clean (111) facet of Cu, inhibitor layer of acetic acid (bound by AcOH → C2H3O2* + ½ H2), 1.48 nm² cell; rev-vdW-DF2//r2SCAN+rVV10 (remark: r2SCAN+rVV10 missed its lab check on layers' densities and losses); coverage-dependent reaction energy per added molecule (4.7 to 5.4 molecules per nm²): -0.56 eV; coverage-dependent reaction energy per added molecule (5.4 to 6.1 molecules per nm²): -0.66 eV; coverage-dependent reaction energy per added molecule (6.1 to 6.7 molecules per nm²): -0.33 eV; coverage-dependent reaction energy per added molecule (6.7 to 7.4 molecules per nm²): 0.79 eV
pristine (001) facet of monoclinic-phase HfO<sub>2</sub>, ordered monolayer of the carboxylic acid C5H10O2 (R-COOH → RCOO* + H*, R = butyl, H* on a surface anion); optB88-vdW on rev-vdW-DF2 geometries (remark: not checked against measurements; a small difference, which magnifies errors; at one density or more, includes a rearrangement of the surface); reaction energy per additional molecule as coverage goes from 2.53 to 3.79 nm⁻² (negative if favourable): -2.4 eV
amorphous SiO<sub>2</sub> with 4.1 OH/nm², inhibitor layer of (dimethylamino)trimethylsilane (bound by SiMe3(NMe2) + H* → SiC3H9* + C2H7N), 1.45 nm² cell; ωB97M-V//r2SCAN+rVV10 (remark: r2SCAN+rVV10 missed its lab check on layers' densities and losses; one patch of a glass that a learned potential made; the slab has a lower form); coverage-dependent reaction energy per added molecule (0 to 0.7 molecules per nm²): -1.06 eV; coverage-dependent reaction energy per added molecule (0.7 to 1.4 molecules per nm²): -1.08 eV; coverage-dependent reaction energy per added molecule (1.4 to 2.1 molecules per nm²): -0.86 eV; coverage-dependent reaction energy per added molecule (2.1 to 2.8 molecules per nm²): -0.72 eV; coverage-dependent reaction energy per added molecule (2.8 to 3.4 molecules per nm²): -0.40 eV
clean Ru(0001) single-crystal surface, ordered monolayer of the carboxylic acid C12H24O2 (R-COOH → RCOO* + ½ H2, R = undecyl); r2SCAN+rVV10 on rev-vdW-DF2 geometries (remark: not checked against measurements; a small difference, which magnifies errors); reaction energy per additional molecule as coverage goes from 3.97 to 4.54 nm⁻² (negative if favourable): -3.6 eV; reaction energy per additional molecule as coverage goes from 4.54 to 5.29 nm⁻² (negative if favourable): -1.1 eV